{"compound": "Nb5O6", "space_group": "P4/mmm", "method": "r2SCAN", "energy of formation [eV/atom]": -2.25}
{"compound": "Ta4B3", "space_group": "Cmcm", "method": "r2SCAN", "net moment [μB/atom]": 0.00}
{"compound": "TcRu3", "space_group": "P-6m2", "method": "linear response in r²SCAN", "electron-phonon coupling λ in r2SCAN": 0.57}
{"compound": "Mg3B2N4", "space_group": "Ibam", "method": "r2SCAN", "volume [Å³/atom]": 14.5}
{"compound": "BiAl3O6", "space_group": "C2/c", "method": "r²SCAN+rVV10", "density [g/cm³]": 5.78, "energy above competing phases [meV/atom]": 70, "cohesive energy [eV/atom]": 5.90}
{"compound": "CoFeSi4", "space_group": "P4/mmm", "system": "spin-paired calculation", "method": "r2SCAN", "volume [Å³/atom]": 12.6}
{"compound": "Ga2AgAs", "space_group": "Pm", "method": "r²SCAN+rVV10", "net moment [μB/atom]": 0.00}
{"compound": "Si3As2Se3", "space_group": "P-4", "method": "r²SCAN+rVV10", "net moment [μB/atom]": 0.00}